DFT results

According to r2SCAN+rVV10, Na₃BaSr₂Sb₂As in #38 has a distance to the next valence band of 0.16 eV.

According to r2SCAN, ordered Hf₀.₈Ti₀.₂Ru in #123 has an energy of formation of -0.84 eV per atom.